Simulation summary

We ran TASK on a bismuth-for-antimony substitution in Cu2SrAsSb (#129) (1 in 8) and found that its DOS within ~0.4 eV of E_F is 0.328 states/eV per atom.
We ran DFT-HSE06 on Sb substituting for P in NiAs-type AlP (P63/mmc) (1 in 18) and found that its DOS within ~0.4 eV of E_F is 0.138 states/eV per atom.
When Nb8FeS9 (R3m) (far pair) is calculated with DFT-r2SCAN, the DOS within ~0.4 eV of E_F is 0.575 states/eV per atom, the near-E_F spin polarization is -15.11 %, the net spin magnetic moment per cell is 5.398 μB and the largest local magnetic moment (spin contribution) is 3.156 μB.
We ran DFT-r2SCAN on a neutral argon interstitial defect in Sr2MgIn7 intermetallic (#115) (30-atom cell) and found that its DOS within ~0.4 eV of E_F is 0.253 states/eV per atom.
We ran DFT (LDA) on CsUCuS3 (cesium uranium copper sulfide) (#63) and found that its DOS within ~0.4 eV of E_F is 1.049 states/eV per atom, its near-E_F spin polarization is 95.37 % and its largest local magnetic moment (spin contribution) is 1.752 μB.
We ran DFT-PBEsol on a neutral hydrogen interstitial defect in ScCoZn intermetallic (#157) (27-atom cell) and found that its DOS within ~0.4 eV of E_F is 0.740 states/eV per atom.
When a neutral copper vacancy defect (next to 4 Cu and 8 Rh) in Rh4Cu5 intermetallic (#139) (27-atom cell) is calculated with MS1, the DOS within ~0.4 eV of E_F is 1.086 states/eV per atom.
When a palladium-for-nickel substitution (next to 6 Pt and 3 Y) in YPtNi intermetallic (#157) (1 in 9) is calculated with DFT-HSE06, the DOS within ~0.4 eV of E_F is 0.392 states/eV per atom.
We ran DFT (LDA) on Mg6Pd5Sn intermetallic (#12) and found that its DOS within ~0.4 eV of E_F is 0.348 states/eV per atom.
We ran DFT-r2SCAN on a neutral gold vacancy defect in Heusler InAu2Zr (#225) (32-atom cell) and found that its DOS within ~0.4 eV of E_F is 0.323 states/eV per atom.
When ZrCoCu4 intermetallic (#216) is calculated with DFT-r2SCAN, the DOS within ~0.4 eV of E_F is 0.582 states/eV per atom, the near-E_F spin polarization is -21.28 % and the largest local magnetic moment (spin contribution) is 1.781 μB.
When CoB (cobalt boride) (#63) is calculated with DFT-HSE06, the DOS within ~0.4 eV of E_F is 0.185 states/eV per atom.
We ran r2SCAN+SOC on La8SnBi4Te3 (lanthanum tin bismuth telluride) (#166) and found that its DOS within ~0.4 eV of E_F is 0.348 states/eV per atom.
When a neutral palladium vacancy defect in La2Pd2Au3 intermetallic (#12) (28-atom cell) is calculated with vdW-DF2, the DOS within ~0.4 eV of E_F is 0.525 states/eV per atom.
When CaNb2IrPt intermetallic (#42) is calculated with DFT-HSE06, the DOS within ~0.4 eV of E_F is 0.470 states/eV per atom.
We ran DFT-r2SCAN on a neutral iridium-on-platinum antisite defect (site 2 of 2) in La8IrPt5 intermetallic (#82) (28-atom cell) and found that its DOS within ~0.4 eV of E_F is 0.809 states/eV per atom.
When Y2Ti2Ga2B (yttrium titanium gallium boride) (#12) is calculated with DFT-PBEsol, the DOS within ~0.4 eV of E_F is 0.982 states/eV per atom, the Hill-averaged shear modulus G_H is 39.31 GPa, the modulus of elasticity (Hill average) is 102.3 GPa, the Γ-point frequency of the computational cell's topmost phonon branch is 648.5 cm^-1, the Hill-averaged Poisson ratio is 0.302 and the v_L (polycrystal) is 5.174 km/s.
When C15 TiCo2 (Fd-3m) is calculated with optB86b-vdW, the DOS within ~0.4 eV of E_F is 1.420 states/eV per atom.
We ran DFT-r2SCAN on a neutral V vacancy (site 1 of 2) in HfNb3V2N6 (P3m1) (48-atom cell) and found that its DOS within ~0.4 eV of E_F is 0.358 states/eV per atom.
We ran r2SCAN+SOC on a neutral Sc-on-Pt antisite (site 2 of 2) in Sc5Pt4Ga (P4/mmm) (40-atom cell) and found that its DOS within ~0.4 eV of E_F is 0.583 states/eV per atom.
We ran DFT-r2SCAN on a neutral yttrium vacancy defect in YCu6O8 (yttrium copper oxide) (#225) (60-atom cell) and found that its DOS within ~0.4 eV of E_F is 0.476 states/eV per atom.
When a neutral tungsten vacancy defect (site 2 of 2) in VW2TaS8 (vanadium tungsten tantalum sulfide) (#156) (36-atom cell) is calculated with r2SCAN+D3(BJ), the DOS within ~0.4 eV of E_F is 0.251 states/eV per atom, the near-E_F spin polarization is -21.11 % and the largest local magnetic moment (spin contribution) is 0.979 μB.
We ran DFT-HSE06 on a manganese-for-chromium substitution (next to 8 Au and 4 Cr) in Cr3Au5 intermetallic (#65) (1 in 12) (remark: not the ground state) and found that its DOS within ~0.4 eV of E_F is 0.293 states/eV per atom, its near-E_F spin polarization is 8.22 %, its net spin magnetic moment per cell is 54.22 μB and its largest local magnetic moment (spin contribution) is 4.495 μB.
We ran AM05 on a neutral ruthenium vacancy defect (next to 6 Al and 2 Ga) in Ru3GaAl2 intermetallic (#65) (24-atom cell) and found that its DOS within ~0.4 eV of E_F is 0.766 states/eV per atom.
When YNi6Ge6 (yttrium nickel germanide) (#162) is calculated with DFT-HSE06, the DOS within ~0.4 eV of E_F is 0.342 states/eV per atom.
We ran DFT-r2SCAN on Co5Ni4 intermetallic (#139) and found that its DOS within ~0.4 eV of E_F is 0.938 states/eV per atom, its near-E_F spin polarization is -71.86 % and its largest local magnetic moment (spin contribution) is 1.968 μB.
When a boron-for-carbon substitution (site 1 of 4) in Hf7TiC8 (hafnium titanium carbide) (#123) (1 in 16) is calculated with rev-vdW-DF2, the DOS within ~0.4 eV of E_F is 0.170 states/eV per atom.
When a neutral platinum vacancy defect (next to 10 Pt and 2 W) in WPt5 intermetallic (#155) (24-atom cell) is calculated with DFT-r2SCAN, the DOS within ~0.4 eV of E_F is 0.797 states/eV per atom.
We ran optPBE-vdW on PbRhSc3Y3Si (#174) (remark: doubtful: the average over energy may be far from the value at the Fermi level itself, and can even change the other way) and found that its DOS within ~0.4 eV of E_F is 1.149 states/eV per atom.
We ran r2SCAN+SOC on a zinc-for-tin substitution (next to 4 Ag, 2 Cu and 8 Ni) in Ni8AgCu3Sn4 intermetallic (#123) (1 in 8) and found that its DOS within ~0.4 eV of E_F is 0.485 states/eV per atom.
When a neutral zirconium-on-hafnium antisite defect in ZrHfCGe (#187) (32-atom cell) is calculated with DFT-HSE06, the DOS within ~0.4 eV of E_F is 0.309 states/eV per atom.
We ran AM05 on a bismuth-for-silicon substitution (4-fold site) in SnSi3CGe3 (#38) (1 in 12) and found that its DOS within ~0.4 eV of E_F is 0.283 states/eV per atom.